Calculated properties

* bare Si(001)-2×1 surface, reaction Si3H8(g) → Si3H7* + H* (dissociative adsorption) at the two atoms of one dimer (bare Si and bare Si), 2.36 nm² cell: RPBE//r2SCAN+rVV10 (remark: r2SCAN+rVV10 missed its lab check on barriers; a lower path may exist) barrier height referenced to the adsorbed state 0.17 eV, ETS relative to separated reactants 0.36 eV, reverse activation energy 2.02 eV, effective energy barrier (largest climb from any state to any later state on the path) 0.36 eV
* low-quartz SiO2 (0001) surface covered with geminal silanols at 9.7 OH groups per nm², etch step (*O)SiCl3 + HF(g) → *OH + SiCl3F(g) (HF breaking the last Si-O back bond; once the site has reacted with 1 HCl), 1.44 nm² cell: HSE06-D3(BJ)//r2SCAN+rVV10 with a CCSD(T) cluster correction (remark: r2SCAN+rVV10 missed its lab check on barriers; a higher saddle may lie on the way) E_act (adsorbed reactants → TS) 1.57 eV, TS energy relative to isolated reactants 1.17 eV, ΔE‡_rev (adsorbed products → TS) 2.04 eV
* Si0.5Ge0.5(100)-(2×1), with one H on each dimer atom, etch step (*Ge)(*GeH)(*Si)SiH + HF(g) → (*Ge)(*GeH)(*Si)SiF + H2(g) (HF replacing H), at a site where one Si atom starts bonded to H at 1.49, Si at 2.36, Ge at 2.40, Ge at 2.45 Å, 1.22 nm² cell: r2SCAN+rVV10 (remark: this method missed its lab check on barriers; one random arrangement of the alloy) E(TS) − E(adsorbed state) 1.31 eV, transition state energy with respect to the separated reactants 1.07 eV, barrier for the reverse step, starting from the adsorbed products 2.15 eV, Ea,overall (largest rise from any state to a later one, incl. desorption) 1.31 eV